DFT results

According to SevenNet-0 (machine-learned potential), SmAsSe (space group P4/nmm) has a volume of 23.7 Å³ per atom.
According to SCAN+rVV10, Zn2SnSiP4 (space group I-4) has a calculated band gap of 1.40 eV.
According to PBEsol, Sc4InGaN2 (space group P-6m2) has a bulk modulus of 112 GPa.
According to r2SCAN+D3(BJ), tetragonal CHN (under 0.5 GPa) (remark: without LO-TO splitting) has a highest zone-center phonon frequency of 3200 cm⁻¹.
At the r2SCAN level, Na2H2Te (space group C2/c) (remark: doubtful) shows a mean electron effective mass of 0.34 electron masses.
At the rVV10 level, C2HCl5 (space group P21/c) shows a formation energy of -0.32 eV per atom.
At the SG4 level, AlGaIn6N6Sb2 (space group Cm) (on the lattice of AlGaIn6N6As2) shows a density of states within about 0.4 eV of the Fermi level of 0.163 states/eV per atom.
According to PBEsol, ScPdGa (space group P63/mmc) has a density of states within about 0.2 eV of the Fermi level of 0.452 states/eV per atom, a shear modulus (Hill average) of 51.53 GPa, a Young's modulus (Hill average) of 135.1 GPa, an energy relative to the Pnma structure of 6.92 meV/atom, a Poisson's ratio (Hill average) of 0.311 and a longitudinal speed of sound in a polycrystal of 5.063 km/s.